When the aqueous cleavage of the B-O bond of B(OH)2-OSi(OH)3 (a cluster model of borosilicate glass) by water (helped by acetic acid) (3 extra explicit H2O, [etchant] = 1 M, associative pathway) is calculated with ωB97M-V/SMD//B3LYP-D4 (remark: this method missed its lab check), the ΔE_el(separated reactants → reactant complex) is -64.2 kJ/mol, the electronic energy of the first saddle point (B–O bond formation) measured from the separated reactants is -28.0 kJ/mol, the electronic energy ΔE of the first intermediate (an adduct) with the separated reactants as zero is -44.4 kJ/mol, the ΔE(TS2, 2 H transfers) relative to separated reactants is -8.9 kJ/mol, the electronic energy ΔE of intermediate 2 (adduct) referenced to the free reactants is -21.7 kJ/mol and the ΔE(TS3, B–O cleavage) relative to isolated reactants is -21.8 kJ/mol.
When the reaction in water of the OH⁻ anion with the silicon nitride model compound Si(NH2)2F-NHSiH3 to break the Si–N bond (2 extra explicit H2O, [etchant] = 1 M, associative pathway) is calculated with ωB97M-V/SMD//B3LYP-D4 (remark: this method missed its lab check), the ΔE_el(separated reactants → reactant complex) is -36.3 kJ/mol, the electronic energy of TS1 (Si–O bond formation and H transfer) relative to the separated reactants is -15.5 kJ/mol, the electronic energy ΔE of the first intermediate (an adduct) with the separated reactants as zero is -88.8 kJ/mol, the electronic energy change from the isolated reactants to transition state 2 (hydrogen transfer) is -44.9 kJ/mol, the electronic energy ΔE of intermediate 2 (adduct) referenced to the free reactants is -56.3 kJ/mol and the electronic energy of the third transition state (Si–N bond breaking with hydrogen transfer) with respect to the isolated reactants is -47.6 kJ/mol.
We ran ωB97M-V/SMD//B3LYP-D4 on the aqueous SiH2(OH)-Ge(SiH3)3 + OH⁻ reaction (Si–Ge cleavage, SiGe cluster model) (microsolvated by 3 additional H2O, c(etchant) = 1 mol/L, direct path without an adduct) (remark: this method missed its lab check) and found that its ΔE_el(separated reactants → reactant complex) is -81.9 kJ/mol, its electronic energy of the first transition state relative to the separated reactants (Si-O forms, Si-Ge breaks and H transfer) is -24.3 kJ/mol, its electronic energy of the post-cleavage intermediate (new group on the central atom) minus the sum of the electronic energies of the isolated reactants is -137.1 kJ/mol, its electronic energy change from the isolated reactants to transition state 2 (hydrogen transfer) is -85.5 kJ/mol and its ΔE_elec of the product complex vs. separated reactants is -148.7 kJ/mol.
When Si–O bond cleavage in SiH3-OH by F⁻ in aqueous solution (3 extra explicit H2O, [etchant] = 1 M, associative pathway) is calculated with ωB97M-V/SMD//B3LYP-D4 (remark: this method missed its lab check), the ΔE_el(separated reactants → reactant complex) is -39.9 kJ/mol, the electronic energy of the first saddle point (Si–F bond formation) measured from the separated reactants is -27.7 kJ/mol, the electronic energy of the intermediate (IM, adduct) relative to the separated-reactant asymptote is -35.6 kJ/mol and the ΔE_elec of the product complex vs. separated reactants is -35.1 kJ/mol.
We ran ωB97M-V/SMD//B3LYP-D4 on the aqueous oxidation of the Si-Si bond of Si(OH)2F-SiH3 (a cluster model of silicon) by H2O2 (3 further explicit waters, etchant at 1 mol/L, multistep oxidation) (remark: this method missed its lab check) and found that its ΔE_el(separated reactants → reactant complex) is -42.8 kJ/mol, its electronic energy of TS1 (Si–O bond formation and H transfer) relative to the separated reactants is -14.0 kJ/mol, its electronic energy of the intermediate (IM, adduct) relative to the separated-reactant asymptote is -16.1 kJ/mol, its electronic energy of the second transition state relative to the separated reactants (Si-O forms, Si-Si breaks, O-O breaks and H transfer) is 23.5 kJ/mol and its ΔE_elec of the product complex vs. separated reactants is -598.4 kJ/mol.
We ran ωB97M-V/SMD//B3LYP-D4 on the cleavage of the Zr-O bond in Zr(OH)3-OSi(OH)3 (a model cluster for Zr silicate) by aqueous HCl (1 M pre-complexed etchant, +3 explicit H2O, new metal-ligand bond forms first) (remark: this method missed its lab check; includes the metal's uptake of water; the metal may hold too few waters; forms with a further bridge, which can be much lower, were left out) and found that its ΔE_el(separated reactants → reactant complex) is -151.9 kJ/mol, its electronic energy of the first saddle point (Zr–Cl bond formation) measured from the separated reactants is -117.1 kJ/mol, its electronic energy of the 1st intermediate (target bond intact, non-water ligand added to the metal) minus the sum of the electronic energies of the isolated reactants is -153.1 kJ/mol, its electronic energy change from the isolated reactants to transition state 2 (hydrogen transfer) is -105.0 kJ/mol, its electronic energy of IM2 (uncleaved, with a new non-water group attached to the metal) relative to the sum of the isolated reactant energies is -119.5 kJ/mol and its ΔE_elec of the product complex vs. separated reactants is -124.9 kJ/mol.
We ran ωB97M-V/SMD//B3LYP-D4 on In–O bond cleavage in InF2(H2O)-OIn(OH)2(H2O) (a cluster model of In2O3) by HF together with H3O⁺ in aqueous solution (1 M pre-complexed etchant, +3 explicit H2O, new metal-ligand bond forms first) (remark: this method missed its lab check; includes the metal's uptake of water; the metal may hold too few waters; forms with a further bridge, which can be much lower, were left out) and found that its ΔE_el(separated reactants → reactant complex) is -234.4 kJ/mol, its electronic energy of the first saddle point (In–F bond formation) measured from the separated reactants is -208.9 kJ/mol, its electronic energy change from separated reactants to the intermediate in which the metal has gained a ligand other than water and the bond is still intact is -245.7 kJ/mol, its electronic energy of TS2 (In-O bond cleavage) relative to the separated reactants is -194.5 kJ/mol and its ΔE_elec of the product complex vs. separated reactants is -188.7 kJ/mol.
We ran ωB97M-V/SMD//B3LYP-D4 on the aqueous cleavage of the Ge-Ge bond of GeH2(GeH3)-GeH3 (a cluster model of germanium) by HF with HCl (3 further explicit waters, etchant at 1 mol/L, its parts already together, direct path with no adduct) (remark: this method missed its lab check) and found that its ΔE_el(separated reactants → reactant complex) is -29.7 kJ/mol, its electronic energy of the transition state relative to the separated reactants (Ge-F forms, Ge-Ge breaks and 2 H transfers) is 118.1 kJ/mol and its ΔE_elec of the product complex vs. separated reactants is -25.4 kJ/mol.
We ran ωB97M-V/SMD//B3LYP-D4 on the aqueous cleavage of the B-O bond of B(OH)2-OSi(OH)3 (a cluster model of borosilicate glass) by water (helped by H2SO4) (3 further explicit waters, etchant at 1 mol/L, its parts already together, associative path) (remark: this method missed its lab check) and found that its ΔE_el(separated reactants → reactant complex) is -44.7 kJ/mol, its electronic energy of the first saddle point (B–O bond formation) measured from the separated reactants is -24.3 kJ/mol, its electronic energy ΔE of the first intermediate (an adduct) with the separated reactants as zero is -37.5 kJ/mol, its ΔE(TS2, 2 H transfers) relative to separated reactants is -11.5 kJ/mol, its electronic energy ΔE of intermediate 2 (adduct) referenced to the free reactants is -12.7 kJ/mol and its ΔE(TS3, B–O cleavage) relative to isolated reactants is -9.3 kJ/mol.
We ran ωB97M-V/SMD//B3LYP-D4 on the aqueous InCl2(H2O)-NH2 + OH⁻ reaction (In–N cleavage, InN cluster model) (reactants plus 3 explicit H2O, etchant conc. 1 M, hydrolysis route) (remark: this method missed its lab check; includes the metal's uptake of water; the metal may hold too few waters) and found that its ΔE_el(separated reactants → reactant complex) is -114.2 kJ/mol, its ΔE‡ for In–N cleavage relative to separated reactants is -71.8 kJ/mol and its ΔE_elec of the product complex vs. separated reactants is -76.8 kJ/mol.
When the cleavage of the Si–O bond by H2O2 (O–O bond retained) in water for the Si(OSiH3)F2-OSiH3 cluster model of SiO2 (3 extra explicit H2O, [etchant] = 1 M, associative pathway) is calculated with ωB97M-V/SMD//B3LYP-D4 (remark: this method missed its lab check), the ΔE_el(separated reactants → reactant complex) is -32.7 kJ/mol, the electronic energy of TS1 (Si–O bond formation and H transfer) relative to the separated reactants is -8.8 kJ/mol, the electronic energy of the intermediate (IM, adduct) relative to the separated-reactant asymptote is -13.9 kJ/mol, the ΔE(TS2, Si–O cleavage + H transfer) vs. separated reactants is 12.8 kJ/mol and the ΔE_elec of the product complex vs. separated reactants is 5.2 kJ/mol.
When the aqueous cleavage of the P-O bond of [P(O)(OH)2-OP(O)2(OH)]⁻ by water (extra explicit H2O: 3, medium: pure water, mechanism: direct with no adduct) is calculated with ωB97M-V/SMD//B3LYP-D4 (remark: this method missed its lab check), the ΔE_el(separated reactants → reactant complex) is -75.1 kJ/mol, the electronic energy of the transition state relative to the separated reactants (P-O forms and P-O breaks) is 49.8 kJ/mol and the ΔE_elec of the product complex vs. separated reactants is -89.9 kJ/mol.
When the aqueous cleavage of the Ge-H bond of GeH(GeH3)2-H (a cluster model of germanium) by water (helped by H3PO4) (microsolvated by 3 additional H2O, c(etchant) = 1 mol/L, direct path without an adduct) is calculated with ωB97M-V/SMD//B3LYP-D4 (remark: this method missed its lab check; a structure keeps a stray imaginary mode), the ΔE_el(separated reactants → reactant complex) is -31.6 kJ/mol.
We ran ωB97M-V/SMD//B3LYP-D4 on the aqueous cleavage of the Si-O bond of SiF2-O in the ring SiF2O(SiH2O)3 (a cluster model of SiO2) by HF with H3O⁺ (associative route in 1 M pre-associated etchant with 3 extra explicit solvent waters) (remark: this method missed its lab check) and found that its ΔE_el(separated reactants → reactant complex) is -26.9 kJ/mol, its electronic energy of TS1 (Si–F bond formation and H transfer) relative to the separated reactants is -24.3 kJ/mol, its electronic energy ΔE of the first intermediate (an adduct) with the separated reactants as zero is -57.6 kJ/mol, its electronic energy change from the isolated reactants to transition state 2 (hydrogen transfer) is -22.1 kJ/mol, its electronic energy ΔE of intermediate 2 (adduct) referenced to the free reactants is -23.8 kJ/mol and its ΔE(IM3, adduct) relative to separated reactants is -32.4 kJ/mol.
When the aqueous reaction of HF with Si(NH2)2F–NHSiH3 (a molecular model of silicon nitride) to cleave the Si–N linkage (no further explicit waters, etchant at 1 mol/L, associative path) is calculated with ωB97M-V/SMD//B3LYP-D4 (remark: this method missed its lab check), the ΔE_el(separated reactants → reactant complex) is -44.7 kJ/mol, the electronic energy of TS1 (Si–F bond formation and H transfer) relative to the separated reactants is 8.7 kJ/mol, the electronic energy of the intermediate (IM, adduct) relative to the separated-reactant asymptote is -91.3 kJ/mol, the electronic energy of TS2 (Si-N bond cleavage) relative to the separated reactants is -77.3 kJ/mol and the ΔE_elec of the product complex vs. separated reactants is -84.8 kJ/mol.
We ran ωB97M-V/SMD//B3LYP-D4 on Ga–O scission by HCl(aq) in a cluster model of In, Ga, Zn or Sn oxide such as IGZO or ITO (Ga(OH)2(H2O)–OSn(OH)3) (1 M pre-complexed etchant, +3 explicit H2O, new metal-ligand bond forms first) (remark: this method missed its lab check; includes the metal's uptake of water; the metal may hold too few waters; forms with a further bridge, which can be much lower, were left out) and found that its ΔE_el(separated reactants → reactant complex) is -172.7 kJ/mol, its electronic energy of TS1 (Ga–Cl bond formation and H transfer) relative to the separated reactants is -145.0 kJ/mol, its electronic energy change from separated reactants to the intermediate in which the metal has gained a ligand other than water and the bond is still intact is -182.5 kJ/mol and its ΔE_elec of the product complex vs. separated reactants is -166.3 kJ/mol.
When the aqueous cleavage of the Ge-Si bond of Ge(GeH3)2(OH)-SiH3 (a cluster model of SiGe) by HF (3 further explicit waters, etchant at 1 mol/L, direct path with no adduct) is calculated with ωB97M-V/SMD//B3LYP-D4 (remark: this method missed its lab check), the ΔE_el(separated reactants → reactant complex) is -38.7 kJ/mol, the electronic energy of the transition state relative to the separated reactants (Ge-F forms, Ge-Si breaks and 2 H transfers) is 110.3 kJ/mol and the ΔE_elec of the product complex vs. separated reactants is -61.9 kJ/mol.
We ran ωB97M-V/SMD//B3LYP-D4 on Si-H oxidation of SiH3-H by CH3COOOH(aq) (3 additional explicit water molecules, 1 M etchant, single-step oxidation) (remark: this method missed its lab check) and found that its ΔE_el(separated reactants → reactant complex) is -16.2 kJ/mol, its electronic energy of the transition state relative to the separated reactants (Si-O forms, H-O forms, Si-H breaks, O-O breaks and H transfer) is 91.9 kJ/mol and its ΔE_elec of the product complex vs. separated reactants is -451.5 kJ/mol.
When the cleavage of the Si-N bond in SiF3-N(SiH3)2 (a Si3N4 model cluster) by aqueous F⁻ (3 extra explicit H2O, [etchant] = 1 M, associative pathway) is calculated with ωB97M-V/SMD//B3LYP-D4 (remark: this method missed its lab check), the ΔE_el(separated reactants → reactant complex) is -24.9 kJ/mol, the electronic energy ΔE of the first intermediate (an adduct) with the separated reactants as zero is -109.0 kJ/mol, the ΔE‡_elec (separated reactants → TS2, Si–O bond formation) is -87.8 kJ/mol, the electronic energy ΔE of intermediate 2 (adduct) referenced to the free reactants is -104.0 kJ/mol, the TS3 electronic energy relative to the sum of the isolated reactant energies (3-fold H transfer) is -49.0 kJ/mol and the ΔE(IM3, adduct) relative to separated reactants is -119.8 kJ/mol.
We ran ωB97M-V/SMD//B3LYP-D4 on Si-Si bond breaking by aqueous HF in the presence of acetic acid for silicon modeled as a SiH2(SiH3)-SiH3 cluster (associative route in 1 M pre-associated etchant with 3 extra explicit solvent waters) (remark: this method missed its lab check) and found that its ΔE_el(separated reactants → reactant complex) is -20.5 kJ/mol, its electronic energy of the first transition structure (Si–F formation accompanied by 3 H transfers) measured from the reactants at infinite separation is 35.4 kJ/mol, its electronic energy of the intermediate (IM, adduct) relative to the separated-reactant asymptote is 22.8 kJ/mol, its electronic energy of the second transition state relative to the separated reactants (Si-Si breaks and H transfer) is 58.6 kJ/mol and its ΔE_elec of the product complex vs. separated reactants is -100.5 kJ/mol.
We ran ωB97M-V/SMD//B3LYP-D4 on the aqueous-phase hydrolysis of the Si-N linkage by water in the Si(CH3)2(NH2)-NHSiH3 cluster representing SiCN (extra explicit H2O: 3, medium: pure water, mechanism: direct with no adduct) (remark: this method missed its lab check) and found that its ΔE_el(separated reactants → reactant complex) is -32.7 kJ/mol, its electronic energy of the transition state relative to the separated reactants (Si-O forms, Si-N breaks and H transfer) is 65.5 kJ/mol and its ΔE_elec of the product complex vs. separated reactants is -66.0 kJ/mol.
We ran ωB97M-V/SMD//B3LYP-D4 on Si-C bond breaking by F⁻ in the water-solvated Si(OSiH3)3-CH3 cluster model of a low-dielectric-constant organosilicate (3 extra explicit H2O, [etchant] = 1 M, associative pathway) (remark: this method missed its lab check) and found that its ΔE_el(separated reactants → reactant complex) is -29.3 kJ/mol, its electronic energy of the first saddle point (Si–F bond formation) measured from the separated reactants is -23.8 kJ/mol, its electronic energy of the intermediate (IM, adduct) relative to the separated-reactant asymptote is -35.2 kJ/mol, its electronic energy of the second transition state relative to the separated reactants (Si-O forms, Si-C breaks and H transfer) is 107.4 kJ/mol and its ΔE_elec of the product complex vs. separated reactants is -135.9 kJ/mol.
When the aqueous cleavage of the Si-N bond of Si(OH)2-NH in the ring Si(OH)2NH(SiH2NH)2 (a cluster model of silicon nitride) by water (extra explicit H2O: 3, medium: pure water, mechanism: direct with no adduct) is calculated with ωB97M-V/SMD//B3LYP-D4 (remark: this method missed its lab check), the ΔE_el(separated reactants → reactant complex) is -41.3 kJ/mol, the electronic energy of the transition state relative to the separated reactants (Si-O forms, Si-N breaks and 3 H transfers) is 42.1 kJ/mol and the ΔE_elec of the product complex vs. separated reactants is -78.9 kJ/mol.
When the oxidative reaction between the HO2⁻ ion and the Si–H bond of Si(GeH3)(SiH3)(OH)–H (model cluster for SiGe) in aqueous medium (stepwise oxidation mechanism, 3 additional explicit waters, etchant concentration 1 mol/L) is calculated with ωB97M-V/SMD//B3LYP-D4 (remark: this method missed its lab check), the ΔE_el(separated reactants → reactant complex) is -69.8 kJ/mol, the electronic energy of the first saddle point (Si–O bond formation) measured from the separated reactants is -48.0 kJ/mol, the electronic energy of the intermediate (IM, adduct) relative to the separated-reactant asymptote is -70.4 kJ/mol, the electronic energy of the second transition state relative to the separated reactants (H-O forms, Si-H breaks, O-O breaks and H transfer) is -8.7 kJ/mol and the ΔE_elec of the product complex vs. separated reactants is -508.1 kJ/mol.